Calculated properties

Formula & Symmetry & Case & Method & Remark & Result \\
\hline
Ta & Im-3m & substitutional Be impurity ($\mathrm{Be_{Ta}}$) & RPBE & the same calculation in PBEsol missed its lab check & relaxation volume -7.0 Å³; slope of the formation energy with tensile biaxial strain in the (110) plane 80 meV/%; slope of the formation energy with tensile strain under uniaxial stress along [100] 20 meV/% \\
clean RuAl(110) surface & - & N atom (in C2CoNO3; bonded to O and Co, and to Ru of the surface) of reacted Co(CO)3(NO) (split into C2CoNO3 (on Al and Ru) and CO (on Ru)), coverage 1.00 per nm² & RPBE ΔSCF on r2SCAN+rVV10 geometries & its lab check passed, but had no case like this; other products may be lower & core-level N 1s binding energy (from the Fermi level, calibrated to one measured line) 399.94 eV \\
the aqueous cleavage of the Ga-O bond of Ga(OH)2(H2O)-OSn(OH)3 (a cluster model of an oxide of In, Ga, Zn or Sn, such as IGZO or ITO) by oxalic acid & - & 3 further explicit waters, etchant at 1 mol/L, a path on which the metal first binds the new group & ωB97M-V/C-PCM//B3LYP-D4 & this method missed its lab check; the metal has fewer neighbors than in many solids, so may react far more easily than its film; the metal may hold too few waters; ωB97M-V's barriers on metals are below measured ones; forms with a further bridge, which can be much lower, were left out & Gibbs energy barrier at 25 °C (largest rise from the reactants or any minimum reached first) 62.2 kJ/mol; log10 of the Eyring rate per bond in s⁻¹ (25 °C, 1 mol/L of etchant) 1.9 \\
gas-phase dissociation CoEt(CO)3⁺ → Co(CO)3⁺ + C2H5 & - & - & ωB97M-V//ωB97X-D3(BJ) & not checked against measurements; far from the other functionals; the double hybrid and the other functionals disagree & dissociation energy at 0 K 1.73 eV \\
MoOF$_{4}$/Mo(321) adsorption system & - & - & detailed balance with unit sticking on r2SCAN+rVV10//rev-vdW-DF2 & the same calculation in rev-vdW-DF2 missed its lab check on binding energies; some starts fell apart, so it may be short-lived & log10 of the desorption rate constant in s⁻¹ (200 °C) -36.0; log10 of the desorption rate constant in s⁻¹ (300 °C) -26.7; log10 of the desorption rate constant in s⁻¹ (400 °C) -20.2 \\
ScAl$_{3}$ & Pm-3m & interstitial O atom ($\mathrm{O_{i}}$), most stable site, O next to 3 Al and 1 Sc & r2SCAN meta-GGA & - & vibrational energy ħω of O in the fixed host (lowest of three modes) 50 meV; vibrational energy ħω of O in the fixed host (middle of three modes) 65 meV; vibrational energy ħω of O in the fixed host (highest of three modes) 65 meV \\
amorphous InGaZnO$_{4}$ (a-InGaZnO$_{4}$) & - & In atom (neighbours O at 2.01, 2.11, 2.16 and 2.30 Å; H at 1.75 Å; nearest metal Ga at 3.01 Å; 1.75 Å from the defect) at an O vacancy holding one H (charge -1; as H on metal; the missing O was bonded to 3 In and 1 Zn; nearest metals Zn at 1.6 Å, In at 2.0 Å, In at 2.3 Å, In at 2.5 Å and Ga at 3.6 Å) & r2SCAN meta-GGA & not checked against measurements; a learned potential made the glass; metals trap two of the electrons, and in HSE06 such forms are almost never as stable as charge +1; without the cell's charged background, about 0.2 eV higher per unit of positive charge; with the core hole its sign may differ & initial-state In 1s binding-energy shift (relative to its element's mean in the defect-free film) -0.01 eV; initial-state In 1s binding-energy shift (relative to the same atom without the defect) 0.02 eV \\
amorphous phase of In-Ga-Zn-O with 3:1:2 cation stoichiometry & - & In atom (neighbours O at 2.11, 2.12, 2.13, 2.19, 2.24 and 2.31 Å; nearest metal Ga at 3.01 Å; 2.66 Å from the defect) at interstitial H (charge 0; as H on metal; nearest metals Zn at 1.7 Å, In at 2.6 Å, In at 2.7 Å, Zn at 3.0 Å and Ga at 3.0 Å) & r2SCAN meta-GGA & a learned potential made the glass; the structure isn't a minimum in HSE06; this form is never the stable one in HSE06 & net s spin on the atom (in its PAW sphere) -0.002 electrons; net p spin on the atom (in its PAW sphere) -0.003 electrons; net d spin on the atom (in its PAW sphere) 0.000 electrons \\
GeH$_{4}$(ads) on a-SiO$_{2}$, Si-CH$_{3}$ site density 4.1 /nm² & - & coverage 0.69 per nm², intact & RPBE-D3//r2SCAN+rVV10 & not checked against measurements; one small patch, and a learned potential made the glass & adsorption energy (negative if bound) -0.32 eV \\
Fe-doped polar orthorhombic Hf$_{0.5}$Zr$_{0.5}$O$_{2}$ (Pca2₁) with Fe on 6.25% of cation sites and charge-compensating vacancies on 1.56% of O sites & - & stress-free, one quasi-random Hf15Zr15Fe2O63 cell, uniform polarization reversal through the tetragonal structure & r2SCAN+rVV10 & not checked against measurements; the tetragonal structure is distorted & switching barrier 45.5 meV per formula unit; energy of the reversed state relative to the start, with the dopants left in place 7.2 meV per formula unit; spontaneous polarization (half the charge switched along c) 49.5 μC/cm² \\
gas-phase dissociation InMe2(NC4H8)⁺ → InMe(NC4H8)⁺ + CH3 & - & ligand: pyrrolidino & ωB97M-V//ωB97X-D3(BJ) & not checked against measurements & dissociation energy at 0 K 2.07 eV \\
decomposition of adsorbed Al(CH$_{3}$)$_{3}$ to adsorbed Al(CH$_{3}$)$_{2}$ and adsorbed CH$_{3}$ on Al/Co-terminated CoAl(110) & - & - & rev-vdW-DF2 & this method missed its lab check; it probably has a faster way to split; DFT didn't follow the whole path & activation barrier from the adsorbed reactant 0.06 eV; energy of the transition state relative to the gas-phase reactant -1.27 eV \\
β-Si3N4 & P63/m & C on Si's site, charge -2, C relaxed off the site, no free-carrier scattering, 1e20 defects/cm³, averaged over directions & HSE06 (partly with r2SCAN force constants) + T-matrix and Boltzmann transport & the same calculation in r2SCAN missed its lab check on dopants that give free carriers; the defect's scattering is probably a little low; this method makes the pure crystal's conductivity far too high & added thermal resistivity at 300 K 4.0 m K/kW \\
Zr5Sn3P & P63/mcm & r2SCAN structure & PBEsol + Boltzmann transport with a constant mean free path & the same calculation in r2SCAN missed its lab check & apparent carrier density from the size of the mean Hall coefficient at 295 K 0.918 ×10²² cm⁻³; Hall mobility at 295 K per nm of mean free path 2.72 cm²/(V s) \\
clean Cu(111) & - & C atom (bonded to 2 H, N and C; one of 2 alike) of intact adsorbed ethylenediamine, coverage 1.14 per nm² & RPBE ΔSCF on r2SCAN+rVV10 geometries & its lab check passed, but had no case like this; the hole is probably overscreened in this small cell & core-level C 1s binding energy (from the Fermi level, calibrated to one measured line) 286.75 eV \\
gaseous Fe(CO)2(NO)2 & - & name: dicarbonyldinitrosyliron & ωB97M-V without VV10//ωB97X-D3(BJ) & spin-contaminated & dipole moment 1.60 D \\
rock-salt AlN doped with 16.7 at.% Ga (cation basis) & - & stress-free, one quasi-random Al40Ga8N48 cell & r2SCAN+rVV10 & - & lattice constant a 4.066 Å \\
amorphous phase of In-Ga-Zn-O with 4:2:3 cation stoichiometry & - & In atom (with a share of the trapped electrons; neighbours O at 2.07, 2.09, 2.13 and 2.61 Å; nearest metal In at 2.75 Å; 3.02 Å from the defect) at interstitial H (charge -1; as a hydroxyl; nearest metals In at 2.6 Å, In at 2.7 Å, In at 3.0 Å, Zn at 3.0 Å and In at 3.2 Å) & HSE06 on r2SCAN geometries & such values missed their lab check, which had only other elements; a learned potential made the glass; metals trap two of the electrons, and in HSE06 such forms are almost never as stable as charge +1; the sign means little, as η is near 1 & quadrupole coupling C_Q of ¹¹⁵In -198 MHz; field-gradient asymmetry η 0.91 \\
Si(111) with one F on each top Si atom & - & etch step (*Si)2SiF2 + HF(g) → (*Si)SiF3 + *SiH (HF breaking the Si-Si back bond; once the site has reacted with 1 F2), 1.15 nm² cell & RPBE//r2SCAN+rVV10 & r2SCAN+rVV10 missed its lab check on barriers; an adsorbed atom starts beneath the surface; other bonds change too & reverse barrier 2.22 eV \\
SiH3(NMe2) adsorbed on a free monolayer of h-BN & - & coverage 0.74 per nm², intact & r2SCAN+rVV10 & not checked against measurements & adsorption energy (negative if bound) -0.44 eV \\
PF3 adsorbed on Si-terminated hexagonal MoSi2(10-11) & - & - & RPBE//rev-vdW-DF2 & the same calculation in rev-vdW-DF2 missed its lab check & adsorption energy (negative if bound) -0.39 eV; formation energy (against HF(g), PH3(g) and H2(g)) -1.41 eV \\
amorphous phase of In-Ga-Zn-O with 2:1:1 cation stoichiometry & - & In atom (neighbours O at 2.07, 2.12, 2.12, 2.16 and 2.20 Å; nearest metal Zn at 3.04 Å; 4.13 Å from the defect) at interstitial H (charge 0; as H on metal; nearest metals Zn at 1.7 Å, In at 2.1 Å, Zn at 2.6 Å, In at 2.8 Å and In at 3.0 Å) & HSE06 on r2SCAN geometries & a learned potential made the glass; the structure isn't a minimum in HSE06; this method's Ga and In couplings were 30 to 70% too small in two measured radicals; the isotropic part lacks core polarization; this form is never the stable one in HSE06 & isotropic ¹¹⁵In hyperfine coupling -55.5 MHz; principal ¹¹⁵In hyperfine value (smallest in size) -54.5 MHz; principal ¹¹⁵In hyperfine value (middle in size) -55.7 MHz; principal ¹¹⁵In hyperfine value (largest in size) -56.4 MHz \\
gaseous PtO⁺ & - & quartet, cation of: platinum monoxide & ωB97X-D3(BJ) & - & Hirshfeld charge on the Pt atom 0.96 e; Hirshfeld charge on the O atom 0.04 e; Hirshfeld spin population on the Pt atom 1.67; Hirshfeld spin population on the O atom 1.33 \\
gas-phase reaction [GaMe2(OiPr)]2 → 2 GaMe2(OiPr) & - & - & r2SCAN-D4//PBE0-D3(BJ) & not checked against measurements & dissociation enthalpy at 298 K 191.6 kJ/mol \\